Computed values

Task: estimate the r2SCAN meta-GGA result for Be1 Cr2 Ru4 Sn1 (P4/mmm).
Answer: cell volume per atom 13.4 Å3/atom

Task: estimate the DFT (PBEsol) result for the neutral point defect Si_{C} in Au1 C2 Nb4 Si1 (P-6m2) (vs. pure elements, 32 atoms/cell).
Answer: energy of formation 3.17 eV

Task: estimate the PET-OMat-S (machine-learned potential) result for Ag1 Al4 Ir1 Ni1 Pt1 (Amm2).
Answer: cell volume per atom 14.3 Å3/atom

Q: What does r2SCAN meta-GGA give for the point defect I_{Cl} in Br5 Cl1 Cs2 Ta1 (I4mm) (1/4 substitution)?
A: The N(E) within ~0.4 eV of E_F is 0.795 states/eV per atom.

Task: estimate the r2SCAN meta-GGA result for a (100)-oriented surface of Ag5 Au1 Zn6 (C2/m) (slab thickness = 13.5 Å).
Answer: mean distance to the closest neighbouring atom 2.705 Å, film thickness measured between the outermost atomic centers 11.74 Å and smallest interatomic separation 2.679 Å

Q: What does r2SCAN meta-GGA give for the point defect Zn_{Si} (site 2 of 3) in Mg9 Si5 (P63/m) (1/10 substitution)?
A: The lattice parameter a is 7.155 Å, the length of lattice vector c is 12.26 Å, the mean dopant–neighbour distance over the 7 closest atoms is 2.775 Å and the volume change per atom is 0.152 %.

Q: What does PET-OMAD-S (machine-learned potential) give for Ag3 Te4 V1 (P-43m)?
A: The B_0 is 14 GPa.

Q: What does r2SCAN+rVV10 give for a (001)-oriented surface of Ru2 Si1 (C2/m) (slab thickness = 16.2 Å)?
A: The E_vac − E_F is 4.68 eV.

Q: What does DFT-LDA give for tetragonal Sr2CoMoO6?
A: The N(E) within ~0.4 eV of E_F is 0.332 states/eV per atom, the degree of spin polarisation around E_F is -81.15 % and the highest spin magnetic moment among all atomic sites is 2.511 Bohr magnetons.

Task: estimate the r2SCAN+D3(BJ) result for Al1 Ba1 Ga1 Se4 (Ama2).
Answer: hole conductivity effective mass (directional harmonic mean) 0.720 m0 and E_mix (ref. BaGa2Se4 and BaAl2Se4, both Cccm) 1.589 meV/atom

Task: estimate the WC result for the point defect Al_{Ni} (site 2 of 3) in Fe5 Mn1 Ni3 Pd1 (P4mm) (with 16.7% aluminum).
Answer: N(E) within ~0.4 eV of E_F 0.906 states/eV per atom, degree of spin polarisation around E_F -36.06 %, net spin magnetic moment per cell 36.55 Bohr magnetons and highest spin magnetic moment among all atomic sites 3.012 Bohr magnetons

Task: estimate the OFR2 result for the neutral point defect V_{Mo} in Ge4 Mo1 Si4 W3 (P4mm) (48-atom host supercell).
Answer: N(E) within ~0.4 eV of E_F 0.209 states/eV per atom

Task: estimate the HSE06 hybrid DFT result for the point defect La_{Sr} in As3 In1 Pd4 Sr2 (C222) (1/6 substitution).
Answer: N(E) within ~0.4 eV of E_F 0.427 states/eV per atom

Task: estimate the r2SCAN meta-GGA result for the neutral point defect V_{Pd} (next to 3 Ag, 6 Pd and 5 Sc) in Ag1 Pd4 Sc3 (R-3m) (32-atom host supercell).
Answer: mean outward displacement of first-shell atoms from the defect site -0.029 Å and largest displacement magnitude among host-lattice atoms 0.109 Å

Q: What does HSE06 hybrid DFT give for a (0001)-oriented surface of Al4 Cu1 (R-3m) (slab thickness = 11.1 Å) (remark: doubtful: it includes the strain energy of another functional's geometry)?
A: The γ_surf is 0.76 J m⁻².

Q: What does DFT (PBEsol) give for the neutral point defect V_{Ga} (site 1 of 3) in Ca2 Cu3 Ga4 Zn1 (P-4m2) (vs. pure elements, 30 atoms/cell)?
A: The energy of formation is 1.73 eV.

Q: What does HSE06 hybrid DFT give for the point defect Si_{Ga} (site 3 of 3) in B2 Ga3 P5 (R3m) (1/9 substitution)?
A: The calculated largest gap near E_F is 0.973 eV and the calculated gap between the highest occupied and lowest unoccupied levels is 0.000 eV.

Task: estimate the MACE-MPA-0 (machine-learned potential) result for the (001) surface of CaPbO3 (Pnma) (5.7 Å film).
Answer: γ_surf 0.85 J m⁻²

Q: What does r2SCAN+D3(BJ)-ATM give for a (010)-oriented surface of Cu5 P2 (Ibam) (slab thickness = 11.1 Å)?
A: The γ_surf is 1.18 J m⁻².

Q: What does HSE06 hybrid DFT give for the (11-20) surface of La3Bi2S (P-3m1) (8.9 Å film) (remark: doubtful: it includes the strain energy of another functional's geometry)?
A: The γ_surf is 0.84 J m⁻².

Task: estimate the DFT-LDA result for Hg1 Mg1 Te4 Zn2 (P3m1) (remark: doubtful: the gap is so narrow that the bands may be inverted).
Answer: electron band mass 0.04 m0

Q: What does DFT (PBEsol) give for a (110)-oriented surface of Ga2 Mo1 Ti3 (P4/mmm) (slab thickness = 9.0 Å)?
A: The E_vac − E_F is 4.55 eV.

Task: estimate the r2SCAN+D3(BJ)-ATM result for a (100)-oriented surface of CsSbF4 (cesium tetrafluoroantimonate(III)) (C2) (slab thickness = 11.3 Å).
Answer: electron affinity χ 2.22 eV

Q: What does DFT-LDA give for Cd2 S2 Se3 Zn3 (R3m)?
A: The calculated E_g is 0.52 eV.

Q: What does r2SCAN meta-GGA give for the point defect Hf_{Cu} in wurtz-stannite Cu2CdSiS4 (1/8 substitution)?
A: The calculated largest gap near E_F is 0.646 eV and the calculated gap between the highest occupied and lowest unoccupied levels is 0.332 eV.
In the lab, undoped Cu2CdSiS4 (orthorhombic, Pmn21) shows a band gap of 2.45 eV.

Q: What does HSE06 hybrid DFT give for the point defect Ga_{Al} in monoclinic aluminum niobate (with 25% gallium)?
A: The calculated largest gap near E_F is 5.215 eV and the calculated gap between the highest occupied and lowest unoccupied levels is 5.215 eV.

Q: What does r2SCAN meta-GGA give for the neutral point defect H_{i} in Ba5 Sr4 (I4/mmm) (27-atom host supercell)?
A: The N(E) within ~0.4 eV of E_F is 1.361 states/eV per atom.

Q: What does optB88-vdW give for a neutral In vacancy in InGa3As2Sb2 (C2) (32-atom cell)?
A: The calculated gap between the highest occupied and lowest unoccupied levels is 0.000 eV.

Q: What does MGGAC give for the neutral point defect V_{C} in C1 Mo1 N4 Nb4 (P3m1) (40-atom host supercell)?
A: The N(E) within ~0.4 eV of E_F is 0.243 states/eV per atom.

Task: estimate the HSE06 hybrid DFT result for the (100) surface of CdZn2SeTe2 (I-4m2) (10.7 Å film).
Answer: calculated E_g 2.10 eV

Q: What does PBEsol+DMFT give for the point defect Ga_{Ge} in B1 Co6 Ge2 (P-62m) (1/6 substitution)?
A: The largest paramagnetic-state d-shell local moment at long times is 0.564 Bohr magnetons and the instantaneous d-shell moment (maximum over sites) is 1.504 Bohr magnetons.

Task: estimate the HSE06 hybrid DFT result for the neutral point defect V_{F} in Ag1 F6 Pt1 (R-3) (32-atom host supercell).
Answer: N(E) within ~0.4 eV of E_F 0.496 states/eV per atom